Calculated properties

crystal, system, functional, remark, ¹⁷O C_Q [MHz]
amorphous In-Ga-Zn oxide (In:Ga:Zn = 3:2:1), "O atom (bonded to 1 Ga and 2 Zn; 3.81 Å from the defect) at an O vacancy holding one H (charge -1; as H on metal; the missing O was bonded to 2 In and 1 Ga; nearest metals Ga at 1.7 Å, In at 1.8 Å, In at 2.2 Å, Ga at 3.1 Å and Ga at 3.4 Å)", LAK on r2SCAN geometries, "such values missed their lab check; a learned potential made the glass; it may ionize in a larger cell; metals trap two of the electrons, and in HSE06 such forms are almost never as stable as charge +1", 4.73
a-InGaZnO4 model prepared by cooling at 3 K/ps, "O atom (bonded to 1 In, 1 Ga and 2 Zn; 2.68 Å from the defect) at an O vacancy holding one H (charge -1; as H on metal; the missing O was bonded to 3 Ga; nearest metals Ga at 1.7 Å, Ga at 2.0 Å, Ga at 2.2 Å, Ga at 3.0 Å and Zn at 3.3 Å)", LAK on r2SCAN geometries, "such values missed their lab check; a learned potential made the glass; metals trap two of the electrons, and in HSE06 such forms are almost never as stable as charge +1", -2.20
amorphous Ga-Zn mixed oxide with a molar Ga-to-Zn ratio of 5:1, "O atom (bonded to 3 Ga; 3.57 Å from the defect) at interstitial H (charge -1; as a hydroxyl; nearest metals Ga at 2.5 Å, Zn at 2.5 Å, Ga at 2.6 Å, Ga at 2.7 Å and Ga at 2.9 Å)", HSE06 on r2SCAN geometries, such values missed their lab check; a learned potential made the glass; metals trap two of the electrons, 6.32
amorphous In-Ga mixed oxide with a molar In-to-Ga ratio of 1:2, "O atom (bonded to 3 Ga; 2.90 Å from the defect) at an O vacancy holding one H (charge -1; as H on metal; the missing O was bonded to 1 In and 2 Ga; nearest metals Ga at 1.7 Å, Ga at 1.9 Å, In at 2.2 Å, In at 3.2 Å and Ga at 3.5 Å)", LAK on r2SCAN geometries, "such values missed their lab check; a learned potential made the glass; the structure isn't a minimum in HSE06; metals trap two of the electrons, and in HSE06 such forms are almost never as stable as charge +1", 5.93